Calculated properties

We ran GLLB-SC on Y2H2BrI3 (P-6m2) (P3m1 site ordering, fraction of unlike pairs = 15%) and found that its hole effective mass (harmonic mean over directions) is 1.290 mₑ. When Ag2TeI6 (R-3) is calculated with HSE12s (remark: doubtful), the hole effective mass (harmonic mean over directions) is 1.276 mₑ. When PbCd2SeTe2 (P3m1) (external pressure of 0.5 GPa) is calculated with r2SCAN+SOC, the hole effective mass (harmonic mean over directions) is 0.285 mₑ. When C3H5AuFN (P21/m) is calculated with rVV10, the hole effective mass (harmonic mean over directions) is 2.180 mₑ. We ran SCAN on GaAl4PAs4 (R3m) (fixed InAl4PAs4 cell) and found that its hole effective mass (harmonic mean over directions) is 0.226 mₑ. We ran PBEsol on RbBrF2 (R-3m) and found that its hole effective mass (harmonic mean over directions) is 2.683 mₑ, its elastic modulus C11 is 21.24 GPa, its elastic modulus C12 is 12.03 GPa, its elastic modulus C13 is 13.59 GPa and its elastic modulus C33 is 23.36 GPa. We ran rev-vdW-DF2 on C2INO (P-1) and found that its hole effective mass (harmonic mean over directions) is 1.800 mₑ. When LiBSe2 (I-42d) is calculated with r2SCAN+D3(BJ)-ATM+SOC, the hole effective mass (harmonic mean over directions) is 0.382 mₑ. When TlCuSe (P63/mmc) is calculated with TASK, the hole effective mass (harmonic mean over directions) is 0.321 mₑ. We ran GLLB-SC on Pb2Zn2S3Te (Amm2) (fixed Pb2Cd2S3Te cell) and found that its hole effective mass (harmonic mean over directions) is 0.918 mₑ. When Mg3Zn3S2Se4 (P3m1) (at 2 GPa) is calculated with WC, the hole effective mass (harmonic mean over directions) is 0.429 mₑ. When CaAl2As2 (R-3m) is calculated with SCAN, the hole effective mass (harmonic mean over directions) is 0.196 mₑ. We ran r2SCAN on Zn2SeO (P-4m2) (remark: doubtful) and found that its hole effective mass (harmonic mean over directions) is 0.663 mₑ. When Ag3LaGa2O6 (C2/m) (-2% [100] uniaxial strain) is calculated with PBEsol (remark: doubtful), the hole effective mass (harmonic mean over directions) is 1.849 mₑ. When C2N2S (Cmce) is calculated with rVV10, the hole effective mass (harmonic mean over directions) is 1.900 mₑ. When Mg2HgS2Te (I-4m2) is calculated with PBEsol (remark: doubtful), the hole effective mass (harmonic mean over directions) is 0.702 mₑ. We ran r2SCAN on manganese monosulfide (P42/mnm) and found that its hole effective mass (harmonic mean over directions) is 1.875 mₑ and its maximum site-projected spin moment is 4.077 μ_B. In experiments on MnS (α, Fm-3m), the ordered moment is 5 μB (for Mn, 4.2 K). We ran PBEsol on LiSeAsS (Cm) (+1% biaxial strain in the (100) plane) and found that its hole effective mass (harmonic mean over directions) is 0.226 mₑ and its median optical transition energy E_med is 1.165 eV. We ran PBEsol on Ag2InBiI6 (R3) and found that its hole effective mass (harmonic mean over directions) is 0.372 mₑ, its Hill shear modulus is 4.45 GPa, its Young's modulus (Voigt–Reuss–Hill average) is 11.96 GPa, its elastic modulus C11 is 26.87 GPa and its elastic modulus C12 is 14.75 GPa. We ran r2SCAN on Mg2Sn2STe3 (P4mm) (remark: doubtful: the gap is so narrow that the bands may be inverted) and found that its hole effective mass (harmonic mean over directions) is 0.129 mₑ. We ran WC on AuBGeS4 (I-4) (fixed AgBGeS4 cell) and found that its hole effective mass (harmonic mean over directions) is 1.555 mₑ. We ran PBEsol on YCuS2 (C2/m) (fixed YCuSe2 cell) and found that its hole effective mass (harmonic mean over directions) is 0.598 mₑ, its Hill shear modulus is 30.90 GPa, its Young's modulus (Voigt–Reuss–Hill average) is 73.37 GPa, its ν_H is 0.187 and its longitudinal wave velocity of the polycrystalline aggregate is 4.447 km/s. We ran TASK on NiPt3O8 (P-3m1) (+2.25% biaxial strain parallel to (0001)) and found that its hole effective mass (harmonic mean over directions) is 2.579 mₑ. We ran HSEsol on cadmium metasilicate (P21/c) (+1% [010] uniaxial strain) (remark: doubtful) and found that its hole effective mass (harmonic mean over directions) is 3.376 mₑ.